Calculated properties

Task: estimate the mBEEF result for the Al2SiTe(110) surface (I-42d) (6.3 Å thick).
Answer: calculated lowest direct bandgap 0.270 eV

Task: estimate the r²SCAN result for a neutral selenium interstitial in Rb2SeF4Br2 (I4/mmm) (simulation box of 36 atoms).
Answer: maximum displacement of a host atom from its unrelaxed position 1.642 Å

Q: What does HSE12 give for a substitutional germanium impurity in gold (substitution level 1/27) (remark: doubtful)?
A: The density of states within about 0.4 eV of the Fermi energy is 0.206 states/eV per atom.

Task: estimate the r²SCAN result for the NaTl2CrCl6(11-20) surface (P-3m1) (10.3 Å thick).
Answer: highest spin moment of any atom 2.821 μB

Q: What does PBEsol+SOC give for K2NaUCl6 (Fm-3m)?
A: The highest spin moment of any atom is 2.465 μB and the max. abs. orbital moment on a single atom is 4.402 μB.

Q: What does RS-DDH give for bismuth incorporated on the tin sublattice (site 2 of 2) in Zr2Sn3S10 (P-3m1) (substitution level 1/9) (remark: doubtful)?
A: The net magnetic moment of the simulation cell (spin only) is 0.500 μB and the highest spin moment of any atom is 0.049 μB.

Task: estimate the MS1 result for a substitutional tantalum impurity (16-fold site) in columbium (P63/mmc) (substitution level 1/36).
Answer: density of states within about 0.4 eV of the Fermi energy 0.832 states/eV per atom

Q: What does r²SCAN give for Fr2GeAs2 (Ibam)?
A: The mean atomic volume is 39 Å3/atom.

Q: What does PBEsol give for the Zr4Ru(110) surface (I4/m) (11.0 Å thick)?
A: The surface energy σ is 1.7 J/m^2.

Task: estimate the LDA result for the MgCoAs(010) surface (Pnma) (5.9 Å thick).
Answer: density of states within about 0.2 eV of the Fermi energy 0.888 states/eV per atom

Task: estimate the HSE12s result for a neutral Te vacancy in Ti3Te2 (I4/mmm) (45-atom cell).
Answer: density of states within about 0.4 eV of the Fermi energy 0.612 states/eV per atom

Task: estimate the HSE06 result for niobium incorporated on the silicon sublattice in silicon(IV) oxide (P6322) (substitution level 1/12) (remark: doubtful: the cell's symmetry or starting geometry may have kept it from a lower structure).
Answer: calculated largest E_g near the Fermi energy 4.279 eV and calculated E_gap (HOMO-LUMO) 1.861 eV
In experiments on undoped SiO2 (quartz, P3121), the band gap is 9.0 eV (approximate).

Q: What does r²SCAN give for Ga4Ge2SeS (I-4)?
A: The mean atomic volume is 23 Å3/atom.

Task: estimate the PBEsol result for the platinum digermanide(110) surface (Pnnm) (12.7 Å thick).
Answer: surface energy σ 1.0 J/m^2

Task: estimate the PBEsol result for the Hf4NO(001) surface (P21/c) (14.0 Å thick).
Answer: surface energy σ 2.7 J/m^2

Task: estimate the r²SCAN result for NaCu2H2Se2O10 (C2/m).
Answer: highest spin moment of any atom 0.343 μB

Q: What does PBEsol give for Li2Cu6ZrTiTe8 (F-43m)?
A: The conduction-band effective mass is 1.34 m_0.

Q: What does PET-OMat-S (machine-learned potential) give for a neutral In vacancy (site 4 of 5) in In5AlAs2Sb4 (Pm) (24-atom cell, from the pure elements)?
A: The formation enthalpy is 2.8 eV.

Q: What does SG4 give for hafnium(IV) sulfide (Fd-3m)?
A: The mean atomic volume is 22 Å3/atom.

Task: estimate the N12 result for LiScTi2O6 (Pmc21) (remark: doubtful: it includes the strain energy of another functional's geometry).
Answer: ΔH_f -3.0 eV atom⁻¹

Task: estimate the SOGGA result for UCo (I213).
Answer: calculated energy band gap 0.0 eV

Task: estimate the HSE06 result for the (110) surface of IrRhNi2Al4 (P4/mmm) (4.1 Å film).
Answer: calculated energy band gap 0.0 eV

Q: What does r²SCAN+D3(BJ) give for neutral interstitial hydrogen in Y4RuIr2 (R-3m) (supercell size: 28 atoms, reference: pure elements)?
A: The formation enthalpy is -0.8 eV.

Task: estimate the r²SCAN result for Pt2Al (Pnma).
Answer: unit-cell parameter a 5.413 Å, length of lattice vector b 4.074 Å and lattice parameter c 7.941 Å

Q: What does HSE06 give for a neutral missing boron atom in GaBP2 (Pmc21) (supercell size: 32 atoms, reference: pure elements) (remark: doubtful: it includes the strain energy of another functional's geometry)?
A: The formation enthalpy is 3.5 eV.

Q: What does HSE06@PBE give for the SiGe2N4(010) surface (P21/m) (7.6 Å thick)?
A: The electron affinity (EA) is 4.5 eV.

Q: What does HSE06 give for sodium incorporated on the molybdenum sublattice in wolframite-type magnesium molybdate (substitution level 1/4)?
A: The substitution energy E_sub is 11.6 eV.

Q: What does optB88-vdW give for gallium incorporated on the tin sublattice in Pd6SnBi2 (Cm) (substitution level 1/4) (remark: doubtful: it includes the strain energy of another functional's geometry)?
A: The substitution energy E_sub is -0.3 eV.

Q: What does r²SCAN+SOC give for the NbWMo2(110) surface (F-43m) (9.0 Å thick) (remark: doubtful)?
A: The density of states within about 0.2 eV of the Fermi energy is 0.688 states/eV per atom.

Q: What does r²SCAN give for beryllium incorporated on the silicon sublattice (site 3 of 3) in 6H-carborundum (P63mc) (substitution level 1/24)?
A: The unit-cell parameter a is 3.074 Å, the lattice parameter c is 15.12 Å, the mean dopant–neighbour distance over the 4 closest atoms is 1.916 Å and the change in average atomic volume is -0.206 %.

Q: What does PBEsol give for VMnRuZn (F-43m) (remark: doubtful)?
A: The ΔH_f is -0.1 eV atom⁻¹.

Q: What does TM give for the CaCu2GaGe(100) surface (Imm2) (12.0 Å thick) (remark: doubtful: it includes the strain energy of another functional's geometry)?
A: The surface energy σ is 1.3 J/m^2.